Computed values

SrCaV2O7 (C2)
functional: PBEsol
hole effective mass (harmonic mean over directions): 3.090 mₑ
arithmetic mean of the Voigt and Reuss shear moduli: 26.51 GPa
VRH Young's modulus: 70.51 GPa
isotropic Poisson ratio (VRH): 0.330
polycrystalline P-wave velocity: 5.567 km/s

Ag2CaI4 (C2/m)
functional: r2SCAN
volume per atom: 38 Å³ per atom

rock-salt GaTe (No. 225)
functional: MACE-MPA-0 (machine-learned potential)
arithmetic mean of the Voigt and Reuss shear moduli: 22.97 GPa
VRH Young's modulus: 59.63 GPa
second-order elastic constant C11: 89.06 GPa
second-order elastic constant C12: 29.25 GPa
second-order elastic constant C44: 19.24 GPa
isotropic Poisson ratio (VRH): 0.298

strontium aluminum gallium oxide (Sr6AlGaO2) (No. 123), P4/mmm ordered phase, 67% dissimilar pairs
functional: PBEsol
volume per atom: 26 Å³ per atom

C4H7N3Se2 (No. 14)
functional: r²SCAN+D3(BJ)
remark: doubtful: the cells may differ in a second way, such as a distortion that only some of them made, so their differences needn't come from the stated change
volume per atom: 12 Å³ per atom

Ta-Mo-Co-Pt compound TaMoCo5Pt (No. 38)
functional: PBEsol
density of electronic states g(E) within roughly 0.4 eV on either side of the Fermi level: 0.870 states/eV per atom
spin polarisation near the Fermi level: -6.95 %
max. atomic spin moment m_s: 0.493 Bohr magnetons

C3H5N5 (No. 14), at p = 4 GPa
functional: PET-OMat-S+D3(BJ) (machine-learned potential)
softest optical mode frequency at q = 0 (negative if unstable): 63.59 1/cm

molybdenum iron germanide (MoFe2Ge) (No. 40)
functional: PET-OMat-S (machine-learned potential)
ΔE_f: 0.0 eV/atom

Pt-Ag-Sn compound Pt4Ag3Sn (No. 139), ε_biax = +2.4% in the (110) plane, all other strains zero
functional: r2SCAN
reflectance at 589 nm: 57.41 %
optical constant n at 589 nm: 2.510
imaginary part of the refractive index at 589 nm: 3.354
optical constant n at 193 nm: 1.409
imaginary part of the refractive index at 193 nm: 1.668

hafnium osmium palladium phosphide (Hf2OsPdP2) (No. 115)
functional: PET-OMat-S (machine-learned potential)
softest optical mode frequency at q = 0 (negative if unstable): 88.09 1/cm

HfK2O6Po (No. 225)
functional: AM05
polycrystalline P-wave velocity: 6.126 km/s
transverse sound velocity v_t of the polycrystalline aggregate: 3.848 km/s
Debye temperature from elastic wave velocities: 521.2 K

Ba-Mg-In compound BaMgIn3 (No. 119), +1.5% [100] uniaxial strain
functional: PBEsol
density of electronic states g(E) within roughly 0.2 eV on either side of the Fermi level: 0.332 states/eV per atom
strain energy: 0.957 meV/atom
longitudinal stress in uniaxial tension (+) or compression (−): 0.860 GPa